Computed values

crystal & space group & case & theory & remark & defect formation energy [eV] \\
\hline
trigonal Hf$_2$Sn$_2$S$_3$Se$_5$ & P3m1 & neutral Sn-on-Hf antisite defect (site 1 of 2), 36-atom cell, μ$_i$ = μ$_i$(pure element) & r2SCAN+D3(BJ) & - & 4.13 \\
tetragonal Mg-Sc-Zn compound Mg$_2$ScZn & P4mm & neutral Mg-on-Zn antisite defect, 32-atom cell, μ$_i$ = μ$_i$(pure element) & PBEsol & - & 0.66 \\
hexagonal Ca-Pt-Al compound CaPt$_3$Al$_2$ & P6/mmm & neutral Ca interstitial, 36-atom cell, μ$_i$ = μ$_i$(pure element) & PET-MAD-S 1.6 (machine-learned potential) & - & 0.18 \\
trigonal TiMoSiC$_3$ & P3m1 & neutral Mo-on-Ti antisite defect (site 1 of 2), 48-atom cell, μ$_i$ = μ$_i$(pure element) & PET-OMat-S (machine-learned potential) & - & 1.38 \\
tetragonal FeNi$_2$InC (iron nickel indium carbide) & P4/mmm & neutral C vacancy, 30-atom cell, μ$_i$ = μ$_i$(pure element) & PBEsol & not the ground state; doubtful & 0.20 \\
orthorhombic Ca$_5$Si$_2$Bi & Fmmm & neutral Ca interstitial, 32-atom cell, μ$_i$ = μ$_i$(pure element) & r2SCAN & - & 2.85 \\
orthorhombic W$_2$VSnS$_8$ (tungsten vanadium tin sulfide) & Imm2 & neutral vanadium-on-W antisite defect, 24-atom cell, μ$_i$ = μ$_i$(pure element) & r2SCAN+rVV10 & - & -0.27 \\
WSTe & Cm & neutral Te-on-S antisite (site 4 of 4), 24-atom cell, from the pure elements & r2SCAN & doubtful: it includes the strain energy of another functional's geometry & 1.21 \\
tetragonal Ca-V-Ga compound CaV$_2$Ga$_4$ & I4/mmm & neutral vanadium-on-Ca antisite defect, 28-atom cell, μ$_i$ = μ$_i$(pure element) & SevenNet-l3i5 (machine-learned potential) & - & 1.43 \\
W2Ru3Co3 & P-6m2 & neutral Co vacancy, 24-atom cell, from the pure elements & LDA & doubtful: it includes the strain energy of another functional's geometry & 2.81 \\
monoclinic Pb$_6$S$_4$SeTe & Cm & neutral Te-on-S antisite defect (site 2 of 4), 36-atom cell, μ$_i$ = μ$_i$(pure element) & PET-OMAD-S (machine-learned potential) & doubtful: it includes the strain energy of another functional's geometry & 0.38 \\
monoclinic In$_2$HfSe$_3$ (indium hafnium selenide) & P2$_1$/m & neutral Hf vacancy, 48-atom cell, μ$_i$ = μ$_i$(pure element) & r2SCAN+rVV10 & doubtful: it includes the strain energy of another functional's geometry & 4.42 \\